{"formula": "TiSi₂ (Strukturbericht C54), (131) twin boundary, P on Ti site", "case": "1 solute atom per 0.73 nm², axes chosen with a < b < c", "xc": "DFT-PBEsol", "remark": "not checked against measurements", "segregation energy at the most stable site, relative to a substitutional site in bulk TiSi₂ (negative = favorable segregation) [eV]": -1.24}